First-principles data

crystal  symmetry  system  method  remark  theoretical band gap [eV]  measured
ordered Sn0.5Si0.5C  P-3m1  -  HSE06@PBE  -  1.41  -
Tl2TiF6  P-3m1  -  HSEsol  -  5.32  -
ordered Ge0.5Si0.5O2  C2221  under uniaxial strain of +1% in the [001] direction  HSE06@PBE  -  6.32  -
SnAsSe3  -  nanosheet, +4.8% in-plane uniaxial strain perpendicular to the shortest lattice vector  LDA  -  0.61  -
PbAs2Se2Te2  R-3m  -  GW (G₀W₀@PBE)  doubtful: the step to a band edge, which was taken from another method's bands, may not hold here  0.29  -
4H-SiC  P63mc  at 6 GPa  HSE06  -  3.21  SiC (4H, P63mc) at ambient pressure: band gap 3.25 eV (298 K)
ordered SnPb2Se1.5Te1.5  Cm  -  LAK  -  0.61  -
ordered Mg0.5Zn0.5GeO3  R3  external pressure of 6 GPa  PBE0@PBE  -  5.93  -